DFT results

Task: estimate the r2SCAN meta-GGA result for MnRu2Si (#123).
Answer: real permittivity ε′ at 633 nm 8.9 and ε_2 at 633 nm 24

Q: What does r2SCAN meta-GGA give for Np(P2S6)2 (I41/a)?
A: The total magnetic moment per atom is 0.18 Bohr magnetons per atom.

Q: What does r2SCAN meta-GGA give for ZnLiKO2 (#12)?
A: The ∂E_g/∂p is 67.4 meV/GPa, the theoretical derivative of the band gap with respect to ln V is -4.51 eV, the theoretical slope of the minimum direct gap vs. ln(V/V_0) is -4.51 eV and the modulus of hydrostatic compression is 66.9 GPa.

Task: estimate the r2SCAN meta-GGA result for tau-boride Ni21Sc2B6.
Answer: magnetic polarization J 0.044 T and spin polarisation at the Fermi level -13 %

Q: What does r²SCAN+SOC give for RuNiHf2Sb2 (#122)?
A: The valence-band spin splitting is 5 meV, the k-linear spin-splitting coefficient of the valence band is 0.18 eV Å and the energy separation of the spin-split conduction bands is 1 meV.

Task: estimate the r²SCAN+U result for MnEu2SbO7 (#74).
Answer: mean atomic volume 12.6 Å^3/atom

Task: estimate the r²SCAN+rVV10 result for CsNaMg2Sb2 (P4mm).
Answer: average volume of cesium atoms by Bader partitioning 44.0 Å3, average volume of sodium atoms by Bader partitioning 12.9 Å3, average volume of magnesium atoms by Bader partitioning 7.7 Å3 and average volume of antimony atoms by Bader partitioning 64.2 Å3

Q: What does r²SCAN+U+rVV10 give for VRb3Cl6 (#15)?
A: The magnetic polarization J is 0.082 T.